DFT results

Formula	Space group	Functional	Surface energy γ [J m-2]	expt.
fcc iron(1 1 1) surface	Fm-3m	r2SCAN	2.42	Fe (γ, Fm-3m): mean surface energy = 2.15 J/m² (high temperature, near melting point)